Calculated properties

Calculations on the Co-Cu compound CoCu (Amm2) with EAM (force field) yield a bulk modulus K of 141 GPa.